At the r²SCAN+rVV10 level, BiYCl6 (R3) shows a computed minimum direct energy gap of 4.65 eV.
According to DFT-HSE06, Li3AgTe2 (Ibam) has a computed minimum direct energy gap of 2.73 eV.
According to DFT-HSE06, RaSeS (C2/m) has a computed minimum direct energy gap of 2.03 eV.
According to DFT-HSE06, TiNa3CsO4 (Cmcm) has a computed minimum direct energy gap of 4.82 eV.